Calculated properties

| Compound | Space group | System | Functional | Remark | Result |
|---|---|---|---|---|---|
| LaYSc2Te6 | P21/c | - | r2SCAN+rVV10 | - | volumetric mass density 5.55 g cm⁻³; atomisation energy per atom 4.79 eV/atom |
| ErNiAl | P-62m | - | DFT (r2SCAN) | - | shear modulus μ 39 GPa; elastic modulus 103 GPa |
| PtBaAs<sub>2</sub>(010) | Cmcm, orthorhombic | - | the study of adsorption in HSE06+D4 (starting from r2SCAN's structures) | at this coverage | E<sub>ads</sub>(H) from HSE06+D4 0.65 eV; HSE06-D4 adsorption energy of H relative to that of S 1.00 eV |
| BeZnTe<sub>2</sub> | P-4m2, tetragonal | - | DFT (r2SCAN) | - | total magnetic moment per atom 0.0 μB/atom |
| enargite-type copper selenophosphate | - | hydrogen interstitial | the study of a defect (r2SCAN, against HSE06's band edges) | - | defect formation energy for a midgap Fermi level, minimized over the allowed atomic chemical potentials 1.80 eV |
| SbAs3Te6 | P21/m | interstitial F | r2SCAN+rVV10, against HSE06's band edges | - | depth of the donor charge transition level from the CBM 0.57 eV; acceptor ionization energy 0.10 eV; distance of the deepest charge transition level from the closer band edge 0.10 eV |
| WMnP2 | P63/mmc | - | DFT (r2SCAN) | - | average volume per atom 14 A^3/atom |
| SnGa<sub>2</sub>CdAs<sub>4</sub> | I-4, tetragonal | - | r2SCAN+rVV10 | - | formation enthalpy -0.3 eV/atom |